Computed values

gaseous c-C5F10, name: decafluorocyclopentane by r²SCAN-D4//ωB97X-D3(BJ) (remark: not checked against measurements) -> anion vertical detachment energy 1.93 eV
gaseous W(OH)3, name: trihydroxotungsten by PBE0-D3(BJ)//ωB97X-D3(BJ) (remark: not checked against measurements) -> anion vertical detachment energy 0.91 eV